| compound | symmetry | case | method | remark | highest Γ-point phonon frequency [cm-1] |
|---|---|---|---|---|---|
| SrMn2Sn2 | I4/mmm | - | PET-OMat-S (machine-learned potential) | without LO-TO splitting | 198 |
| TiPt6Pd | P4/mmm | under 15 GPa | EAM (force field) | without LO-TO splitting | 276 |